rhombohedral InSe, antimony substituting for selenium, substitutional site 3a, coordination number 3 with In ligands, mean bond length at the site 2.65 Å by r²SCAN+rVV10 -> shortest Sb–In bond length, q = 0 2.76 Å, displacement of Sb from the lattice site in charge state 0 0.33 Å, shortest Sb–In bond length, q = -1 2.76 Å, displacement of Sb from the lattice site in charge state -1 0.38 Å